r2SCAN+rVV10 predicts that P4/mmm FePd(100) on R-3m Th3N4(0001) (remark: this method failed a lab check: work of separation) has an ideal work of separation of 1.55 J/m^2.
r2SCAN+rVV10 predicts that CaS (100) [Fm-3m] on a PdF4 (100) [Fdd2] substrate has an ideal work of separation of 2.20 J/m^2, a minimum interfacial distance of 2.12 angstrom and an interfacial dipole of -5.50 eV.
r2SCAN+rVV10 predicts that Pb(001) on TaN-ended Ta2N(−12−11) (ε-Fe2N structure) has an ideal work of separation of 1.81 J/m^2, an adhesion energy Wad (capped at twice the metal's surface energy) of 0.933 J/m^2, a wetting angle of 0 ° and a metal–substrate distance of 2.35 angstrom.
r2SCAN+rVV10 predicts that Ag (001) on YOF (0001) (remark: this method failed a lab check: a work of adhesion's change between two substrates) has an ideal work of separation of 0.450 J/m^2, an adhesion energy Wad (capped at twice the metal's surface energy) of 0.452 J/m^2 and a wetting angle of 131 °.
r2SCAN+rVV10 with HSE06 band edges gives a ZnWO4 (111) [P2/c]/CdSe (10-10) [P6_3mc] stack a valence band lineup (ZnWO4 measured from CdSe) of -2.27 eV and a conduction band lineup (ZnWO4 measured from CdSe) of 0.625 eV.
r2SCAN+rVV10 predicts that Hf (10-11) [P6_3/mmc] on a Sr3As4 (110) [Fdd2] substrate has a minimum interfacial distance of 2.56 angstrom and an interfacial dipole of 0.736 eV.
r2SCAN+rVV10 with HSE06 band edges gives Pm-3m SrMg(111) on P63mc PbI2(0001) [4H polytype] (remark: this method failed a lab check: a barrier's change between two metals on one substrate) an electron injection barrier of 0.579 eV and a hole injection barrier of 1.62 eV.
r2SCAN+rVV10 with HSE06 band edges gives a Ca (110) [Fm-3m]/InGaP2 (112) [P-4m2] [zincblende (110)] stack (remark: this method failed a lab check: a barrier's change between two metals on one substrate) an electron injection barrier of 0.603 eV and a hole injection barrier of 1.18 eV.